BiTl₂AsTe₄ in No. 10, neutral point defect Oᵢ, 32-atom host supercell by DFT (PBEsol) → theoretical occupied-unoccupied gap 0.000 eV, theoretical max. energy gap near E_F 0.284 eV